First-principles data

crystal	case	method	remark	activation barrier from the separately adsorbed reactants [eV]
the reaction Rh(hfac)(CO)2* + O* → Rh(hfac)(CO)* + CO2* on Rh(111) precovered with 7.6 O per nm²	1.57 nm² cell, hfac: hexafluoroacetylacetonate	r2SCAN+rVV10//rev-vdW-DF2	the same calculation in rev-vdW-DF2 missed its lab check on clean surfaces' barriers; the layer rearranges into a higher form than its reference, and a lower one may exist; the layer has a lower arrangement that the search missed; the search may have missed a lower arrangement of the layer; the barrier may be too low, as DFT didn't follow the whole path; DFT didn't follow the whole path; the slab's lower magnetic state isn't used	1.46
the reaction cyclo[CCH2CH2CCHCH2CHCH]* + O* → cyclo[CCCH2CH2CCHCH2CH]* + OH* on Ir(100)	-	rev-vdW-DF2	this method missed its lab check	0.92